DFT results

Q: What does rev-vdW-DF2 give for BH2OC(CF3)(CHC(CF3)(O))(ads) on Rh(211)?
A: The minimum bond length from adsorbed-species boron to surface rhodium is 2.10 angstrom, the minimum bond length from adsorbed-species hydrogen to surface rhodium is 1.66 angstrom, the minimum bond length from adsorbed-species carbon to surface rhodium is 2.11 angstrom, the minimum bond length from adsorbed-species oxygen to surface rhodium is 2.15 angstrom, the largest B-H bond length inside the adsorbate is 1.50 angstrom and the intramolecular B–O bond length of the adsorbed species is 1.36 angstrom.